An O atom (bonded to 1 In, 1 Ga and 2 Zn; 3.50 Å from the defect) at interstitial H (charge -1; as a hydroxyl; nearest metals Ga at 2.4 Å, Ga at 2.5 Å, Zn at 2.8 Å, Ga at 2.9 Å and Ga at 3.1 Å) in InGaZnO₄ in the amorphous state was studied in r²SCAN (remark: not checked against measurements; a learned potential made the glass; metals trap two of the electrons, and in HSE06 such forms are almost never as stable as charge +1; without the cell's charged background, about 0.2 eV higher per unit of positive charge; with the core hole its sign may differ), where its initial-state O 1s binding energy relative to the average for oxygen in the defect-free film equals 0.05 eV and its initial-state O 1s core-level binding energy shift relative to the same atom in the defect-free structure equals 0.02 eV.